Calculations on a Cd2 Mg1 Se3(11-20) slab [#164] (7.9 Å film) with r²SCAN yield an electron affinity (EA) of 4.53 eV.